{"formula": "ordered W1.5Mo0.5AlC", "sg": "P3m1, No. 156", "xc": "optB88-vdW", "DOS within ~0.2 eV of E_F [states/eV per atom]": 0.604}
{"formula": "Ge7S3Se4", "sg": "R3m, No. 160", "xc": "PET-OMAD-S (machine-learned potential)", "incompressibility [GPa]": 46}
{"formula": "WSSe", "sg": "R3m, No. 160", "case": "+1% (0001) biaxial strain", "xc": "r2SCAN+D3(BJ)", "ε_zz (z normal to the (0001) plane) [%]": -0.509}
{"formula": "CdCu2GeS2Te2", "sg": "Fmm2, No. 42", "xc": "PET-OMat-S (machine-learned potential)", "shear modulus (VRH average) [GPa]": 21.39, "Young's modulus (Voigt–Reuss–Hill average) [GPa]": 56.62, "Poisson's ratio from the Hill-averaged bulk and shear moduli": 0.323, "isotropic aggregate V_P [km s⁻¹]": 3.923, "transverse elastic wave velocity in the polycrystal [km s⁻¹]": 2.005, "Debye temperature Θ_D from the average sound velocity [K]": 229.8}
{"formula": "monoclinic WO3", "sg": "P21/c, No. 14", "xc": "PBEsol", "calculated E_gap [eV]": 1.46, "measured": "band gap 2.8 eV (approximate)"}
{"formula": "La6Sb2BiAs3", "sg": "C2, No. 5", "xc": "r2SCAN+SOC", "DOS within ~0.4 eV of E_F [states/eV per atom]": 0.145}
{"formula": "A15 V3Ir", "sg": "Pm-3n", "xc": "PET-MAD-S 1.6 (machine-learned potential)", "maximum zone-centre phonon frequency ω_max of the modelled cell [1/cm]": 335.6}
{"formula": "W2TiSiC4", "sg": "P3m1", "xc": "PBEsol", "remark": "without LO-TO splitting", "top zone-centre optical mode [1/cm]": 745}
{"formula": "Cu2Sb", "sg": "Fm-3m, No. 225", "case": "same cell size and shape as Rh2Sb", "xc": "r²SCAN", "average nearest-neighbor distance ⟨d_NN⟩ [Å]": 2.596, "Cu-site bond length averaged over the 4 nearest neighbours [Å]": 2.596}
{"formula": "AuAgY2Sr2Se6", "sg": "Amm2, No. 38", "xc": "MACE-MPA-0 (machine-learned potential)", "lowest zone-centre optic mode frequency (negative when imaginary) [1/cm]": 25.04}
{"formula": "Pd9InSn2", "sg": "P-3m1", "xc": "revTPSS", "DOS within ~0.4 eV of E_F [states/eV per atom]": 0.628}
{"formula": "MgAuTa2", "sg": "P4/mmm, No. 123", "xc": "PBEsol", "elastic constant C13 [GPa]": 109.7, "elastic constant C33 [GPa]": 156.3, "elastic constant C44 [GPa]": 103.2, "direction-averaged Drude plasma frequency [eV]": 5.560, "Drude ħω_p (ab-plane component) [eV]": 6.335, "c-axis Drude plasma frequency [eV]": 3.533}
{"formula": "Ag3Pd2Mg3", "sg": "P-62m, No. 189", "xc": "r²SCAN", "DOS within ~0.2 eV of E_F [states/eV per atom]": 0.324}
{"formula": "TlSbF6", "sg": "R-3m", "xc": "PBEsol", "lowest zone-centre optic mode frequency (negative when imaginary) [1/cm]": -31.08, "average ε_∞": 2.463, "directionally averaged long-wavelength refractive index": 1.569, "Δn (n_e − n_o)": 0.027}
{"formula": "Au2KP2", "sg": "I4/mmm, No. 139", "case": "same cell size and shape as KRh2P2", "xc": "r²SCAN", "ρλ along the c-axis [10⁻¹⁶ Ω m²]": 22.22}
{"formula": "ZrSHCl", "sg": "R3m, No. 160", "case": "-2.4% strain applied along the [1-100] axis", "xc": "LDA", "calculated E_g (direct) [eV]": 2.053}